Computed values

r2SCAN+rVV10 run on SiH2(NHtBu)2 adsorbed on hydroxylated monoclinic HfO2(-111), with 2.3 terminal OH, 2.3 bridging OH and 2.3 H2O per nm², coverage 0.76 per nm², intact finished: shortest H-Hf bond length between adsorbate and surface = 2.37 angstrom, shortest N-H···O hydrogen bond length, from adsorbate H to acceptor O = 1.78 angstrom, largest Δr(Si–H) upon adsorption = 0.021 angstrom, largest Δr(C–N) upon adsorption = 0.020 angstrom, largest Δr(N–H) upon adsorption = 0.018 angstrom